First-principles data

monoclinic CuIrS2 (P2/m, monoclinic)
functional: MACE-MPA-0 (machine-learned potential)
E_form: -0.3 eV per atom

orthorhombic Mg2In6Ga (Immm, orthorhombic)
functional: MS-PBEl
remark: doubtful: it includes the strain energy of another functional's geometry
ΔH_mix relative to Mg8Ga (I4/mmm) and In8Ga (I4/mmm): -59.14 meV per atom

monoclinic Cu2CdGeSe3S (Cm, monoclinic)
functional: DFT-HSE06
strong-absorption onset (α = 10 μm⁻¹): 2.045 eV
R(589 nm): 30.62 %
index of refraction at 589 nm: 3.379
extinction coefficient at 589 nm: 0.552
index of refraction at 193 nm: 2.245
extinction coefficient at 193 nm: 1.809

tetragonal Na2CdTiO4 (I-4, tetragonal), (100) surface plane, 10.2 Å slab
functional: MACE-MPA-0 (machine-learned potential)
surface energy per unit area: 0.9 J/m2

hexagonal Sc5Te3 (P63/mcm, hexagonal)
functional: PET-OMAD-S (machine-learned potential)
E_form: -0.9 eV per atom

triclinic Cs2MnSnTe4 (P-1, triclinic), Cu incorporated on the Mn sublattice, on 1 of 4 sublattice sites
functional: PBEsol+DMFT
maximum PM-phase persistent d-shell moment: 4.801 μ_B
maximum instantaneous local moment of a d shell: 4.822 μ_B

2H-tungsten disulfide (P63/mmc, hexagonal), Gd incorporated on the W sublattice, on 1 of 8 sublattice sites
functional: SevenNet-l3i5+D3(BJ) (machine-learned potential)
substitutional energy: -0.1 eV

rhombohedral Ag6AsPO8 (R3, rhombohedral)
functional: HSE12s
calculated energy gap: 2.0 eV

CaTaNO2 (I4/mcm), (100) surface, 10.9 Å film
functional: DFT-r2SCAN
electron affinity (EA): 3.1 eV

hexagonal CaPtAs (P-6m2, hexagonal), (11-20) surface plane, 6.3 Å slab
functional: r²SCAN+SOC
DOS near EF (about ±0.2 eV): 0.330 states/eV per atom

monoclinic Li3LaAt6 (C2, monoclinic), neutral Li vacancy defect (site 1 of 3), 30 atoms per supercell
functional: DFT-r2SCAN
mean outward displacement of first-shell atoms from the defect site: 0.079 Å
max. displacement of host atoms: 0.100 Å

V2Te3, sheet
functional: DFT (LDA)
DOS near EF (about ±0.4 eV): 0.708 states/eV per atom

monoclinic Sb2AsS2 (C2/m, monoclinic), sheet, 2L
functional: rVV10
electron affinity (EA): 3.9 eV

Zr5NO2, (110) film, about 10 Å thick (on the ordered crystal's own axes)
functional: DFT-r2SCAN
DOS near EF (about ±0.2 eV): 0.613 states/eV per atom

tetragonal ZrTiCu (P4/nmm, tetragonal), Hf incorporated on the Ti sublattice, on 1 of 8 sublattice sites
functional: DFT-HSE06
substitutional energy: 0.0 eV

orthorhombic Pt6Ni5P (Immm, orthorhombic), (001) surface plane, 5.7 Å slab
functional: MACE-MPA-0 (machine-learned potential)
surface energy per unit area: 2.0 J/m2

AgSn5 (Fmmm)
functional: DFT-r2SCAN
DOS near EF (about ±0.4 eV): 0.423 states/eV per atom

Co3Pd5Ni2 (P3m1)
functional: WC
DOS near EF (about ±0.4 eV): 1.231 states/eV per atom
degree of spin polarisation around EF: -59.58 %
largest atomic spin magnetic moment: 1.966 μ_B

trigonal Sc2ZrN3 (P-3m1, trigonal), (10-10) surface plane, 13.8 Å slab
functional: HSE12s
DOS near EF (about ±0.2 eV): 0.117 states/eV per atom

monoclinic FeBi2HfO6 (P21/c, monoclinic), (010) surface plane, 9.0 Å slab
functional: DFT-HSE06
largest atomic spin magnetic moment: 3.573 μ_B

monoclinic SrIrCuO5 (C2/c, monoclinic), (010) surface plane, 9.4 Å slab
functional: DFT-r2SCAN
magnetic moment per atom: 0.1 μB per atom

Sc2IrRhPt2Zn2 (P-4m2)
functional: PET-OMat-S (machine-learned potential)
mean atomic volume: 16 A^3/atom

BaSn2Te3 (P-1), (010) surface, 20.9 Å film
functional: DFT-PBEsol
surface energy per unit area: 0.3 J/m2

tetragonal Ti5WZn2 (I4/mmm, tetragonal), (100) surface plane, 9.0 Å slab
functional: DFT-PBEsol
DOS near EF (about ±0.2 eV): 1.473 states/eV per atom